DFT results

crystal	symmetry	experimental value	theory	energy of formation [eV per atom]
Ca3Ga3Al	C2/m	-	r2SCAN	-0.52
YPdZn	Pnma	-	r²SCAN+rVV10	-0.76
Zr23S32	P1	-	r2SCAN	-1.81
Sn2Ge4Te7	R-3m	-	r²SCAN+rVV10	-0.11
Sr3Al2O6	I4/mmm	Sr3Al2O6 (Pa-3): formation enthalpy = -844.79 kcal/mol, or -3.3303 eV/atom (298 K)	r²SCAN+rVV10	-3.24
Sr3BiN	P63/mmc	-	r2SCAN	-1.06
La2Ni4GeP3	P4mm	-	r2SCAN	-0.97
MgCoO3	Cmcm	-	r2SCAN	-1.78
Ba24SnGe7O40	I-4m2	-	r²SCANh	-2.71
SrMg15Ta8N24	P1	-	r²SCANh	-1.26
Sc5ZrCo4	P4/mmm	-	r2SCAN	-0.23
Mo31SbO48	R3	-	r²SCAN+U	-1.89
palmierite-type Ba3V2O8	-	-	r2SCAN	-3.15
LaGd7Mo12O48	Cm	-	r2SCAN	-2.69
BaSi2O5	Pnma	formation enthalpy = -609 kcal/mol (298 K)	r2SCAN	-3.17
Y3BiO6	R-3	-	r²SCANh	-3.15
Sc17Ir6AsO36	P1	-	r²SCANh	-2.95
Ba3Al2Ge3	Cmcm	-	r2SCAN	-0.59
Y3U2O10	C2/m	-	r2SCAN	-3.76
Ta3VCr7Al	P3m1	-	r2SCAN	0.05
Rb2GeSe3	P-1	-	r2SCAN	-1.03
Mn2Al3Si2	Cm	-	r2SCAN	-0.14
khibinskite (K2ZrSi2O7)	-	-	r2SCAN	-3.05
MnRh6Zn5	Cmmm	-	r2SCAN	-0.45
antiperovskite MgCo3C	-	-	r2SCAN	0.05
NaRhBi	Pnma	-	r2SCAN	-0.26
AlTi2O5	Cmcm	-	r2SCAN	-3.25
CaRu4Bi12	Im-3	-	r2SCAN	-0.03
Ir3Sn4	Pnma	-	PBEsol	-0.14
NaNbN2	R-3m	-	r²SCANh	-0.99
MgNi7S16	R-3	-	r2SCAN	-0.50
Ce3GeTe2	C2/m	-	r2SCAN	-1.54